First-principles data

| Crystal | Symmetry | System | Method | E_form [eV] |
|---|---|---|---|---|
| BaPtTe | P63/mmc | neutral Ba vacancy, 24-atom cell, from the pure elements | SevenNet-l3i5 (machine-learned potential) | 3.3 |